First-principles data

* gas-phase dissociative electron attachment e⁻ + Hf(OMe)3(OSiMe3) → Hf(OMe)3 + OSiMe3⁻: r²SCAN-D4//ωB97X-D3(BJ) (remark: not checked against measurements) thermodynamic threshold energy at 0 K 2.97 eV
* gas-phase dissociative electron attachment e⁻ + BMe2(OtBu) → BMe(OtBu) + CH3⁻: CCSD(T)//ωB97X-D3(BJ) (remark: not checked against measurements) thermodynamic threshold energy at 0 K 4.17 eV
* gas-phase dissociative electron attachment e⁻ + NbCl4(OiPr) → NbCl3(OiPr) + Cl⁻: ωB97M-V//ωB97X-D3(BJ) (remark: not checked against measurements) thermodynamic threshold energy at 0 K -0.53 eV
* gas-phase dissociative electron attachment e⁻ + SiCl3(OtBu) → SiCl2(OtBu)⁻ + Cl: CCSD(T)//ωB97X-D3(BJ) (remark: not checked against measurements) thermodynamic threshold energy at 0 K 2.37 eV
* gas-phase dissociative ionization e⁻ + BMe2(CH2SiMe3) → BMe2⁺ + CH2SiMe3 + 2 e⁻: CCSD(T)//ωB97X-D3(BJ) (remark: not checked against measurements) thermodynamic threshold energy at 0 K 10.58 eV
* gas-phase dissociative ionization e⁻ + LaEt2(OH) → LaEt2 + OH⁺ + 2 e⁻: r²SCAN-D4//ωB97X-D3(BJ) (remark: not checked against measurements) thermodynamic threshold energy at 0 K 18.18 eV
* gas-phase dissociative electron attachment e⁻ + Cu(Me-amd)2 → Cu(Me-amd) + Me-amd⁻, Me-amd: N,N'-dimethylacetamidinato: ωB97M-V//ωB97X-D3(BJ) (remark: not checked against measurements) thermodynamic threshold energy at 0 K 1.11 eV
* gas-phase dissociative electron attachment e⁻ + Co(EtCp)(OH) → Co(EtCp)⁻ + OH: r²SCAN-D4//ωB97X-D3(BJ) (remark: not checked against measurements) thermodynamic threshold energy at 0 K 3.29 eV